Simulation summary

Crystal & Symmetry & System & Theory & Remark & Result \\
\hline
clean C54-TiSi$_{2}$(001) & - & surface Si atom (bonded to 2 Si and 3 Ti, and to C of the adsorbate; level with the adsorbate-free surface's top heavy atom) beside intact adsorbed COS, at a coverage of 0.64/nm² & r²SCAN on r²SCAN+rVV10 geometries & the thin slab distorts; the surface is metastable, as it has a lower form; partly dissociated, with a bond stretched by over 18% & Bader charge of Si (ground state) 0.29 e; Bader charge of Si (with the core hole, counting its charge) -0.40 e \\
clean amorphous Al$_{2}$O$_{3}$ surface & - & F atom (in F5W; bonded to W, and to Al of the surface; F-W 2.12 Å, F-surface Al 1.78 Å) of reacted WF6 (split into F5W (on Al and O) and F (on Al)), at a coverage of 0.90/nm² & r²SCAN ΔSCF on r²SCAN+rVV10 geometries & its lab check passed, but had no case like this; one small patch, and a learned potential made the glass; other products may be lower; less sure, as electrons probably drifted into a level that the hole pulls down & core-level F 1s binding energy (from the vacuum level of the adsorbate-free surface, calibrated to one measured line) 692.68 eV \\
amorphous phase of In-Ga-Zn-O with 3:1:1 cation stoichiometry & - & Zn atom (neighbours O at 1.96, 2.00, 2.18 and 2.29 Å; H at 1.57 Å; nearest metal Ga at 2.94 Å; 1.57 Å from the defect) at interstitial H (charge -1; as H on metal; nearest metals Zn at 1.6 Å, In at 2.0 Å, In at 2.7 Å, Ga at 3.1 Å and In at 3.4 Å) & DFT (r2SCAN) & such values missed their lab check; a learned potential made the glass; usually not the lowest form at this charge; the sign means little, as η is near 1 & quadrupole coupling C_Q of ⁶⁷Zn -21.1 MHz; field-gradient asymmetry η 0.94 \\
bixbyite In2O3 & Ia-3 & N on O's site next to Ti on In's site, charge +1, spin 1/2, on the In site with 6 O at a mean 2.19 Å, about C1 symmetry, nucleus: N with 1 Ti at 2.02 Å and 3 In at 2.21 to 2.50 Å, part of the defect and with the most spin & hybrid DFT (HSE06) & this charge is never the stable one & principal ¹⁴N hyperfine value (smallest in size) -12.9 MHz; principal ¹⁴N hyperfine value (middle in size) -13.0 MHz; principal ¹⁴N hyperfine value (largest in size) 95.0 MHz; core-polarization part of the isotropic ¹⁴N hyperfine coupling -38.3 MHz \\